gaseous SnHCl, name: chlorohydridotin
functional: B2GP-PLYP-D3(BJ)//ωB97X-D3(BJ)
remark: not checked against measurements
VIE: 9.28 eV
adiabatic ionization energy (rearranged cation): 8.48 eV
EA (vertical): 1.22 eV
adiabatic electron affinity EA_ad: 1.37 eV
first VDE of the corresponding monoanion: 1.45 eV

La1 Pd1 Tl1 in P-62m, r2SCAN-relaxed structure
functional: GGA-PBEsol
areal ballistic conductance for transport normal to the (0001) plane: 0.473 ×10¹⁵ S/m²
areal ballistic conductance for transport normal to the (10-10) plane: 0.315 ×10¹⁵ S/m²
areal ballistic conductance for transport normal to the (11-20) plane: 0.310 ×10¹⁵ S/m²
areal ballistic conductance for transport normal to the (10-11) plane: 0.464 ×10¹⁵ S/m²

clean RuAl(110), etch step NF3(g) → F (on 1 Ru) + NF2 (on 1 Ru) (NF3 breaking its N-F bond), cell area 1.00 nm²
functional: r²SCAN+rVV10
remark: not checked against measurements; no saddle was found; r2SCAN+rVV10's magnetism here may be an artefact
activation energy from the initial state: 0.00 eV

amorphous indium gallium oxide with an atomic In:Ga ratio of 1:5, O atom (neighbours Ga at 1.84 Å (which has 4 O), Ga at 1.85 Å (4 O), Ga at 1.96 Å (5 O); H at 2.12 Å; 2.12 Å from the defect) at interstitial H (charge 0; as unbonded H; nearest metals Ga at 2.2 Å, Ga at 2.9 Å, Ga at 3.0 Å, Ga at 3.1 Å and Ga at 3.1 Å)
functional: LAK on r²SCAN geometries
remark: a learned potential made the glass; this form is never the stable one in HSE06
¹⁷O Fermi contact term: -61.6 MHz
¹⁷O hyperfine coupling A$_{xx}$ (smallest-magnitude principal value): -44.0 MHz
principal value of A(¹⁷O) with the second-largest magnitude: -44.3 MHz
largest-magnitude principal component of the oxygen-17 hyperfine interaction: -96.7 MHz